Simulation summary

According to PET-OMat-S (machine-learned potential), ZnMgCd₃SeTe₄ [C222, No. 21] (remark: without LO-TO splitting) has a top optical phonon of 246 cm-1. According to GGA-PBEsol, rock-salt titanium(III) nitride (remark: without LO-TO splitting) has a top optical phonon of 537 cm-1. According to LDA, ZnSnSeTe [R3m, No. 160] (remark: without LO-TO splitting) has a top optical phonon of 188 cm-1. According to GGA-PBEsol, Hf₂InKO₆ [P4/mmm, No. 123] (remark: without LO-TO splitting) has a top optical phonon of 859 cm-1. At the GFN1-xTB (tight binding) level, Al2PAs [R3m] (remark: without LO-TO splitting) shows a top optical phonon of 420 cm-1. According to GGA-PBE, Ruddlesden-Popper Ba2PbO4 [I4/mmm] (at 5 GPa) (remark: without LO-TO splitting) has a top optical phonon of 583 cm-1. At the SevenNet-0 (machine-learned potential) level, MnBa₂S₃ [P6̄, No. 174] (remark: doubtful: it relaxed to a cell whose proportions differ from the given one's by over 8%; without LO-TO splitting) shows a top optical phonon of 383 cm-1. According to GGA-PBEsol, Al₂GaP₃ [I4̄m2, No. 119] (under biaxial strain of -2% in the (100) plane) (remark: without LO-TO splitting) has a top optical phonon of 457 cm-1.